{"compound": "Fe2CoAl(112)", "space_group": "No. 71", "method": "r²SCAN", "ΔE_ads of undissociated H2O at the r²SCAN level [eV]": -0.55}
{"compound": "AuSi", "space_group": "Cmcm", "system": "(310) surface", "method": "r²SCAN+rVV10", "surface formation energy [J m-2]": 0.88}